DFT results

compound, space group, experimental value, method, result
trigonal Ti7La4Pb4O24, P3, -, r²SCANh, computed least direct gap 3.14 eV; computed band gap with spin-orbit coupling 3.11 eV; density 7.34 g/cm³; energy above competing phases 36 meV/atom
orthorhombic VO2F, Cmcm, -, r²SCAN+U, computed least direct gap 2.22 eV
tetragonal zircon VBiO4, -, "density = 6.25 g/cm³ (dreyerite, X-ray)", r²SCANh, computed least direct gap 3.60 eV; density 6.31 g/cm³; energy above competing phases -61 meV/atom
monoclinic WSrBa2O6, P2_1/c, -, HSE06, computed least direct gap 4.53 eV; computed band gap with spin-orbit coupling 4.43 eV; density 6.75 g/cm³; energy above competing phases -37 meV/atom
orthorhombic Zn3HgSe2S2, Fmm2, -, HSE06, computed least direct gap 1.80 eV; density 5.61 g/cm³; energy above competing phases 38 meV/atom
RaTaNbSe4, Pm, -, HSE06, computed least direct gap 0.24 eV; density 7.36 g/cm³; energy above competing phases 81 meV/atom
trigonal Li6TeS2, P-3m1, -, HSE06+D3, computed least direct gap 3.64 eV; density 2.66 g/cm³; energy above competing phases 39 meV/atom
KLiMgSiS4, I-4, -, HSE06, computed least direct gap 4.40 eV